Computed values

rVV10 gives an isolated sheet of GeBi<sub>2</sub>S<sub>2</sub>Te<sub>2</sub> (R3m, rhombohedral) (2 layers) (remark: doubtful) an electron affinity χ of 4.99 eV.
PBE+D3 predicts that Sn<sub>4</sub>S<sub>6</sub>TeSe (Cm, monoclinic) (remark: doubtful: it includes the strain energy of another functional's geometry) has an E<sub>mix</sub> (ref. Sn<sub>2</sub>S<sub>3</sub>Se and Sn<sub>2</sub>S<sub>3</sub>Te, both Ima2) of 0.620 meV per atom.
LDA gives the (100) surface of BiCuSeO (P4/nmm) (5.8 Å film) an electron work function of 4.18 eV.
RPBE gives a MgZnSSe(11-20) slab (P3m1, trigonal) (4.1 Å film) a computed energy band gap of 3.17 eV.